DFT results

Y3AlSe2 (Immm), (001) surface, 12.7 Å film by HSE (remark: doubtful) → work function 2.68 eV
SrSiS3 (Pm-3m, No. 221) by r²SCAN → Poisson's ratio (Hill average) 0.258, longitudinal speed of sound in a polycrystal 6.174 km/s, transverse speed of sound in a polycrystal 3.529 km/s, elastic Debye temperature 428.9 K
CsKPdH4 (I-4m2, No. 119), neutral hydrogen self-interstitial (H_{i}), 56-atom host supercell by r²SCAN → net spin moment of the cell 1 μB, largest spin moment on one atom 0.190 μB
Ta6RhPt5 (Immm, No. 71), (0 0 1) slab, slab thickness = 5.9 Å by r²SCAN → surface energy 2.66 J/m²
Fe13Ga9 (C2/m, No. 12) by r²SCAN → density of states within about 0.4 eV of the Fermi level 0.476 states/eV per atom, spin polarisation near the Fermi level -36.15 %, largest spin moment on one atom 2.793 μB
InAu3Sn (Pmmn, No. 59) by r²SCAN → density of states within about 0.2 eV of the Fermi level 0.394 states/eV per atom
BaIr (R-3m, No. 166), neutral iridium vacancy (V_{Ir}), 28-atom host supercell by r2SCAN+rVV10 (remark: doubtful) → density of states within about 0.4 eV of the Fermi level 0.792 states/eV per atom, spin polarisation near the Fermi level -10.70 %, net spin moment of the cell 9.455 μB
In4AlPAs4 (I-4m2, No. 119), (1 0 0) slab, slab thickness = 8.4 Å by GGA-PBEsol → ionization energy 5.03 eV
ζ-V4C3, (10-11) slab, slab thickness = 7.5 Å by r2SCAN+D3(BJ)-ATM → surface energy 3.87 J/m²
PdNi4 (I4/m), (110) surface, 4.0 Å film by EAM (force field) → surface energy 2.06 J/m²
CrMnAl2 (P4mm, No. 99) by GGA-PBEsol → bulk modulus 172 GPa
ULa2O6 (P-3m1, No. 164), (11-20) slab, slab thickness = 5.9 Å by r²SCAN → ionization energy 5.61 eV